First-principles data

| compound | symmetry | system | functional | remark | result |
|---|---|---|---|---|---|
| 4H-SiC | - | Au-for-Si substitution (Au_Si), 4H polytype, charge -2, spin 1/2, on the hexagonal site of Si, about Cs symmetry, nucleus: Si with 4 C at 1.84 to 1.90 Å, 3.07 Å from the atom with the most spin, mean of 2 alike | PBEsol on HSE06 geometries | - | ∫(ρ↑ − ρ↓) dV over the atom's Voronoi cell 0.023 electrons |
| isolated V adatom on siloxane-terminated α-quartz SiO2(0001) | - | - | DFT (PBEsol) | the same calculation in r2SCAN+rVV10 missed its lab check on metal adatoms | energy change on adsorbing an isolated atom on the surface (negative if bound) -0.339 eV |
| Sc_Al in the surface plane of γ-TiAl(110) (Al termination) | - | indices in the basis of the four-atom cell's lattice vectors | r²SCAN+rVV10 on rescaled rev-vdW-DF2 geometries | the same calculation in rev-vdW-DF2 missed its lab check on pure metals; the slab may have a lower magnetic state | substitutional formation energy E_form (Sc supplied by solid scandium, Al removed to solid aluminum) 0.25 eV; ΔE_seg (this site minus the equivalent site at 5.5 Å depth) -1.52 eV |
| amorphous gallium-zinc oxide (2:1 Ga:Zn) | - | O atom (bonded to 2 Ga and 1 Zn; 3.49 Å from the defect) at interstitial H (charge +1; as a hydroxyl; nearest metals Zn at 2.4 Å, Zn at 2.5 Å, Ga at 2.6 Å, Zn at 2.7 Å and Ga at 3.0 Å) | HSE06 on r²SCAN geometries | such values missed their lab check; a learned potential made the glass; includes a lasting rearrangement of the glass | C_Q(¹⁷O) 5.74 MHz |
| NbSi2 | P6222, #180 | K-for-Nb substitution (K_Nb), rich limits from the elemental reference phases or the onset of spontaneous vacancy formation, neglecting secondary compound phases | RPBE on r²SCAN geometries | not checked against measurements | dissolution energy of K from bulk K (Nb-rich) 7.17 eV; dissolution energy of K from bulk K (Si-rich) 5.59 eV |
| monoclinic Ga2O3 | - | Fe-for-Ga substitution (Fe_Ga), charge -1, spin 2, on the Ga site with 6 O at a mean 2.00 Å, about Cs symmetry, nucleus: Fe with 6 O at 2.01 to 2.22 Å, part of the defect and with the most spin | r²SCAN on HSE06 geometries | transition-metal guests' couplings missed their lab check; the orbital term is left out, and may be large | isotropic component of the ⁵⁷Fe A tensor -18.9 MHz; ⁵⁷Fe dipolar hyperfine parameter A_dip (A∥ = A_iso + 2A_dip) 4.89 MHz |
| wurtzite AlN with Mg and Zr substituting for 25% and 25% of all cations, respectively, and confined to every second (0001) plane | - | fully relaxed Al24Mg12Zr12N48 supercell, single-domain | r²SCAN+rVV10 | - | frozen-ion piezoelectric constant e33 -0.55 C/m2; e33, ionic part 2.63 C/m2; clamped-ion elastic modulus C33 355 GPa |
| amorphous multicomponent oxide with In, Ga and Zn cations in a mole ratio of 3:1:2 | - | O atom (bonded to 2 In and 2 Zn; 3.87 Å from the defect) at interstitial H (charge +1; as a hydroxyl; nearest metals In at 2.4 Å, In at 2.4 Å, Ga at 2.4 Å, Zn at 2.6 Å and Zn at 3.2 Å) | DFT (r2SCAN) | not checked against measurements; a learned potential made the glass; without the cell's charged background, about 0.2 eV higher per unit of positive charge; with the core hole its sign may differ | initial-state O 1s core-level shift (CLS) from the mean O binding energy in the defect-free film -0.01 eV; initial-state contribution to the O 1s binding energy shift, referenced to the same atom with no defect present 0.09 eV |
| InAlP2 | P-4m2, #115 | O-for-P substitution (O_P), using elemental reference phases for the atomic chemical potentials | rev-vdW-DF2 with HSE06 band edges | not checked against measurements | defect formation enthalpy with the Fermi energy at midgap -1.97 eV; energetically most favorable charge state, Fermi level halfway between VBM and CBM -1 e |
| perovskite-phase SrZrO3 with 1 aluminum and 1 niobium co-substituted for zirconium in every 8 formula units | - | lowest-energy configuration found, zero stress, space group P-1, pseudocubic axes with a ≤ b ≤ c | PBEsol on r²SCAN+rVV10 geometries | this method missed its lab check | ion-clamped dielectric constant in the a direction 4.71; optical dielectric constant along the b axis 4.71; ε_∞ (E ∥ c) 4.71 |
| amorphous Si3N4 surface with F and NH densities of 4.3 and 4.3 nm⁻², respectively | - | Hf atom (bonded to 4 Cl, and to N of the surface) of intact adsorbed HfCl4, coverage 0.86 × 10¹⁴ cm⁻² | r²SCAN on r²SCAN+rVV10 geometries | one small patch, and a learned potential made the glass; the surface is metastable, as it has a lower form | Hf Bader charge (ground state) 2.38 e; Bader charge on core-ionised Hf, counting the hole's positive charge 2.38 e; Bader electrons gained by the adsorbate upon core-hole creation (overestimates the charge transfer) 0.16 |
| wurtzite AlN | P63mc | Pt on Al's site, charge +2, spin 1/2, about Cs symmetry | hybrid DFT (HSE06) | - | integrated spin density summed over all Al sites 0.04 electrons; integrated spin density summed over all N sites 0.55 electrons; integrated spin density summed over all Pt sites 0.41 electrons |